Calculated properties

r2SCAN+rVV10 run on Cs2GeI4Br2 (Imm2, No. 44) finished: theoretical energy gap = 0.00 eV
r2SCAN meta-GGA run on Cs4P2O7 (Cm, No. 8) finished: theoretical energy gap = 4.93 eV
HSE06 hybrid DFT run on Li3PO2F4 (Amm2, No. 38) finished: theoretical energy gap = 8.36 eV
r2SCAN meta-GGA run on La2In (P63/mmc, No. 194) finished: theoretical energy gap = 0.00 eV
r2SCAN meta-GGA run on Mn3AsN (P-4m2) finished: theoretical energy gap = 0.00 eV
r2SCAN+rVV10 run on K3AgAu2Bi2 (C2/m, No. 12) finished: theoretical energy gap = 1.31 eV
r2SCAN meta-GGA run on AgC4N3 (Ima2, No. 46) finished: theoretical energy gap = 3.69 eV
HSE06 hybrid DFT run on ThNiSn (F-43m, No. 216) finished: theoretical energy gap = 0.57 eV